{"formula": "tetragonal Ag5ZnGa8", "sg": "I-4, no. 82", "xc": "DFT-r2SCAN", "permittivity at 633 nm (ε1)": -30, "permittivity at 633 nm (ε2)": 25}
{"formula": "orthorhombic La3InSe2", "sg": "Immm, no. 71", "xc": "r2SCAN+rVV10", "permittivity at 633 nm (ε1)": -0.94, "permittivity at 633 nm (ε2)": 9.4}
{"formula": "orthorhombic BaPtBiAs", "sg": "Cmcm, no. 63", "xc": "r2SCAN+rVV10", "permittivity at 633 nm (ε1)": 0.70, "permittivity at 633 nm (ε2)": 17}
{"formula": "tetragonal Nb2ZnIn", "sg": "P4/mmm, no. 123", "xc": "DFT-r2SCAN", "permittivity at 633 nm (ε1)": 2.5, "permittivity at 633 nm (ε2)": 19}
{"formula": "tetragonal LaMg2GaSi", "sg": "I4mm, no. 107", "xc": "DFT-r2SCAN", "permittivity at 633 nm (ε1)": 1.0, "permittivity at 633 nm (ε2)": 19}
{"formula": "alpha-HfSb2", "xc": "DFT-r2SCAN", "permittivity at 633 nm (ε1)": 8.7, "permittivity at 633 nm (ε2)": 24}
{"formula": "rhombohedral Ca2Au5Zn12", "sg": "R-3m, no. 166", "xc": "DFT-r2SCAN", "permittivity at 633 nm (ε1)": -18, "permittivity at 633 nm (ε2)": 14}
{"formula": "NaCl-type ThAs", "xc": "r2SCAN+rVV10", "permittivity at 633 nm (ε1)": 2.9, "permittivity at 633 nm (ε2)": 3.8}
{"formula": "tetragonal VMo5Cr4", "sg": "P4/mmm, no. 123", "xc": "DFT-r2SCAN", "permittivity at 633 nm (ε1)": 3.3, "permittivity at 633 nm (ε2)": 34}
{"formula": "hexagonal Sr3PdGa3Ge2", "sg": "P-62m, no. 189", "xc": "DFT-r2SCAN", "permittivity at 633 nm (ε1)": -1.3, "permittivity at 633 nm (ε2)": 25}
{"formula": "tetragonal Ca2AgAu4Al3", "sg": "P-4m2, no. 115", "xc": "DFT-r2SCAN", "permittivity at 633 nm (ε1)": -16, "permittivity at 633 nm (ε2)": 12}
{"formula": "HfTiPd4", "sg": "C2/m", "xc": "DFT-r2SCAN", "permittivity at 633 nm (ε1)": 12, "permittivity at 633 nm (ε2)": 13}
{"formula": "CaPd3Al5", "sg": "Cmcm", "xc": "DFT-r2SCAN", "permittivity at 633 nm (ε1)": -11, "permittivity at 633 nm (ε2)": 11}
{"formula": "tetragonal Y3CBi", "sg": "P4/mbm, no. 127", "xc": "DFT-r2SCAN", "permittivity at 633 nm (ε1)": -0.19, "permittivity at 633 nm (ε2)": 8.0}
{"formula": "tetragonal SrRh2Zn2B", "sg": "P4/mmm, no. 123", "xc": "DFT-r2SCAN", "permittivity at 633 nm (ε1)": -1.3, "permittivity at 633 nm (ε2)": 14}
{"formula": "orthorhombic La4AgSiN", "sg": "Cmcm, no. 63", "xc": "DFT-r2SCAN", "permittivity at 633 nm (ε1)": -0.24, "permittivity at 633 nm (ε2)": 15}